triclinic cadmium zinc thiocyanate (CdZn(SCN)4) (space group P1, triclinic)
functional: r²SCAN
calculated band gap: 3.83 eV